Computed values

## low-cristobalite SiO<sub>2</sub>(101) carrying 4.9 single silanol (≡Si–OH) sites per nm², etch step (*O)3Ti(OH) + HF(g) → (*O)3TiF + H2O(g) (HF replacing OH; Ti in place of the reacting Si atom), 1.63 nm² surface cell
HSE06-D3(BJ)//r2SCAN+rVV10 with a ωB97M-V cluster correction results
remark: r2SCAN+rVV10 missed its lab check on barriers; a higher saddle may lie on the way; the saddle covers only a later part of the step
activation barrier (from the start of the path): 0.11 eV
transition-state energy (relative to the separated reactants): -0.91 eV
overall barrier (largest rise from any state to a later one, desorption included): 0.68 eV

## cubic GaP, vacancy-vacancy pair (V<sub>Ga</sub>–V<sub>P</sub>), charge -3, spin 1/2, about Cs symmetry, nucleus: Ga with 3 P at 2.39 to 2.41 Å, with the most spin
HSE results
remark: the isotropic part lacks core polarization
isotropic ⁶⁹Ga hyperfine coupling a: 2384 MHz
axial ⁶⁹Ga hyperfine coupling b (A∥ = a + 2b): 73.2 MHz

## orthorhombic Sb<sub>2</sub>Se<sub>3</sub>, Ga substituting for Sb, 4c Wyckoff site, 5 Se neighbors, mean distance 2.84 Å
DD-RSH-CAM results
distance from the Ga atom to its nearest neighbour, Se (charge 0): 2.39 Å
displacement of the Ga atom from the lattice site (charge 0): 0.78 Å
distance from the Ga atom to its nearest neighbour, Se (charge -2): 2.77 Å
displacement of the Ga atom from the lattice site (charge -2): 0.32 Å

## RhAl (Pm-3m), free-standing 2.32 nm thick (110) film, 11 atomic layers, 300 K, current along [001]
PBEsol on rescaled r2SCAN geometries results
remark: not checked against measurements
ballistic conductance per width (Fermi level shifted by -0.2 eV): 14.5 G₀/nm
ballistic conductance per width (Fermi level shifted by -0.1 eV): 15.3 G₀/nm
ballistic conductance per width (Fermi level shifted by +0.1 eV): 15.9 G₀/nm
ballistic conductance per width (Fermi level shifted by +0.2 eV): 16.3 G₀/nm

## amorphous In-Ga-Zn oxide (In:Ga:Zn = 2:2:1), O atom (bonded to 3 In and 1 Ga at 1.83 to 2.61 Å), defect-free, quenched sample 4
r2SCAN with semicore states results
remark: such values missed their lab check; a learned potential made the glass; the sign means little, as η is near 1
quadrupole coupling C_Q of ¹⁷O: -2.72 MHz

## HF attack on a Sn(OH)<sub>3</sub>-OSn(OH)<sub>3</sub> cluster representing SnO<sub>2</sub> with Sn–O bond rupture in aqueous medium, no further explicit waters, etchant at 1 mol/L, a path on which the metal first binds the new group
r2SCAN-D4/SMD//B3LYP-D4 results
remark: this method missed its lab check; the change with temperature is unreliable; the metal has fewer neighbors than in many solids, so may react far more easily than its film; the metal may hold too few waters; ωB97M-V's barriers on metals are below measured ones; forms with a further bridge, which can be much lower, were left out
log10 of the Eyring rate per bond in s⁻¹ (80 °C, 1 mol/L of etchant): 4.4

## Cu (Fm-3m), migration of a substitutional Pt impurity atom into a neighboring V_Cu, d = 2.53 Å, Δ(x, y, z) = (0, 0.5, 0.5) in fractional coordinates
PBEsol + a wind-force scattering model results
remark: the same calculation in r2SCAN missed its lab check
electron-wind coefficient K, the wind's effective charge times the resistivity (negative if pushed along the electron flow) (current along the jump): -217 μΩ cm

## O vacancy at the 180° domain wall on (010) in polar orthorhombic (Pca2₁) HfO<sub>2</sub>, with the tetragonal pattern reversed and the polar layers in register, which is locally Pbca, at +1% biaxial strain across the polar axis, charge 0, defect at (0.25, 0.25, 0.25) of the non-polar parent's cell, 4-fold O site, one defect per 53 Å² of wall
LDA on r2SCAN+rVV10 geometries results
remark: not checked against measurements
binding energy to the wall (positive if they attract): 0.014 eV
size of its energy difference between the two domains: 0.000 eV

## ZrHfO<sub>4</sub> (Pc), C-H pair (C<sub>O</sub>–H<sub>i</sub>), polar orthorhombic phase, Hf and Zr in alternate (001) planes, charge +3, at a 3-fold site of O, C1 symmetry, local vibrational mode: the 2nd highest of 5, a bend or wag of H across its bond to C
PBEsol at r2SCAN's lattice results
remark: the structure may be metastable in r2SCAN
harmonic wavenumber: 1299 cm-1

## free-standing ZrO<sub>2</sub> slab (parent phase: polar orthorhombic Pca21, orientation: (100), cation layers: 6), polar axis ∥ c, uncapped, 1×2 cell, Zr-site Y doping in the first subsurface cation plane, 2 Y and 1 O vacancy per 51 Å²
r2SCAN on r2SCAN+rVV10 geometries results
remark: not checked against measurements; the doped film is only metastable
solution energy (taking up bixbyite Y2O3 and giving off monoclinic ZrO2): 0.549 eV per Y
change on doping in the vacuum-level step (face near the dopants minus far face): -0.40 eV

## gas-phase dissociative electron attachment e⁻ + SnHEt → SnEt⁻ + H
B2GP-PLYP-D3(BJ)//ωB97X-D3(BJ) results
remark: not checked against measurements
thermochemical threshold energy at 0 K: 1.63 eV

## Al<sub>3</sub>Ti (I4/mmm), N<sub>i</sub> diffusion
r²SCAN results
remark: not checked against measurements
migration barrier for diffusion in three dimensions (without zero-point energy): 1.77 eV
migration barrier for diffusion in three dimensions (with zero-point energy): 1.75 eV